DFT results

Q: What does r2SCAN give for tetragonal SiW (P4/nmm)?
A: The E_f is -0.23 eV/atom.

Task: estimate the HSE06+SOC result for In0.3125Al0.6875As0.375P0.625/GaAs0.8125P0.1875 on GaAs(001).
Answer: conduction band step from In0.3125Al0.6875As0.375P0.625 to GaAs0.8125P0.1875 0.00857 eV, valence band step from GaAs0.8125P0.1875 to In0.3125Al0.6875As0.375P0.625 -0.575 eV, computed energy gap of In0.3125Al0.6875As0.375P0.625 2.03 eV and computed energy gap of GaAs0.8125P0.1875 1.46 eV

Q: What does r2SCAN+rVV10 give for tetragonal Sr2TiO4 (001) on top of tetragonal PbF4 (001)?
A: The ideal work of separation (W_sep) is 0.937 J m⁻², the smallest cross-interface atomic separation is 2.41 Å and the interface dipole is -4.26 eV.

Q: What does a dielectric-dependent hybrid+SOC give for the KTaO3/Ca0.5Pb0.5SnO3 heterojunction (substrate: SrSn0.25Ti0.75O3(001))?
A: The valence band step from Ca0.5Pb0.5SnO3 to KTaO3 is -0.993 eV, the computed energy gap of KTaO3 is 3.82 eV and the computed energy gap of Ca0.5Pb0.5SnO3 is 3.47 eV.